Calculated properties

Crystal & Case & Functional & Remark & E$_{f}$ vs. bulk Ru [eV] & E$_{ads}$ − E$_{ads}$(clean surface), positive if weaker [eV] \\
\hline
atomic Ru adsorbed on Ru(0001) precovered with 5.9 CO per nm² & 1.02 nm² cell & RPBE//rev-vdW-DF2 & the same calculation in rev-vdW-DF2 missed its lab check on clean surfaces & 1.63 & 0.40 \\